otherwise H-covered Si(001)-2×1, reaction Ga(C2H5)3(g) → Ga(C2H5)2* + C2H5* (dissociative adsorption) at neighbouring atoms of two dimers in one row (bare Si and bare Si), 2.36 nm² cell by r2SCAN+rVV10 => new Ga-Si bond length in the product 2.41 angstrom, new C-Si bond length in the product 1.90 angstrom